Simulation summary

La1 N1 O5 Ta2 (space group P1)
functional: r²SCAN
cohesive energy with SOC: 7.24 eV per atom

CuMg2Ta2O8 (space group C2/c)
functional: r²SCAN
cohesive energy with SOC: 6.16 eV per atom

copper(II) tantalate (space group C2/m)
functional: r²SCAN
cohesive energy with SOC: 6.48 eV per atom

C20H12FeN8Pt (space group P-1)
functional: r2SCAN+rVV10
cohesive energy with SOC: 5.42 eV per atom

H5 Ir1 Mg3 (space group C2)
functional: r²SCAN
cohesive energy with SOC: 2.95 eV per atom

PtRu2(NH3)10Cl10 (space group C2/m)
functional: r2SCAN+rVV10
cohesive energy with SOC: 3.43 eV per atom

Ca2 O6 W1 Zn1 (space group C2/m)
functional: r²SCAN
cohesive energy with SOC: 5.71 eV per atom

Nb1 O6 Ta1 Zn1 (space group P-31c)
functional: r²SCAN
cohesive energy with SOC: 6.22 eV per atom

K2TaVO6 (space group P4mm)
functional: r²SCAN
cohesive energy with SOC: 5.75 eV per atom

Al1 O8 Pt3 Rb1 (space group Cm)
functional: r²SCAN
cohesive energy with SOC: 4.62 eV per atom

xenon tetrafluoride (space group P2_1/c)
functional: r2SCAN+rVV10
cohesive energy with SOC: 1.49 eV per atom

CaHf(PO4)2 (space group C2/m)
functional: r²SCAN
cohesive energy with SOC: 6.18 eV per atom

Ca1 Nb1 O6 Ta1 (space group P-31c)
functional: r²SCAN
cohesive energy with SOC: 6.83 eV per atom

K7 O24 S6 Ta1 (space group R-3)
functional: r²SCAN
cohesive energy with SOC: 4.60 eV per atom

C9H17Cl4N3O5Pt (space group P-1)
functional: r2SCAN+rVV10
cohesive energy with SOC: 4.25 eV per atom

HfNb(PO4)3 (space group R3c)
functional: r²SCAN
cohesive energy with SOC: 6.14 eV per atom